{"formula": "SnSe₂", "sg": "#166", "xc": "rVV10", "remark": "doubtful", "optical constant k at λ = 589 nm": 1.031}